Computed values

[DFT (r2SCAN)] Ru3NpY2 in P63/mmc, No. 194: ΔHf = -0.5 eV atom⁻¹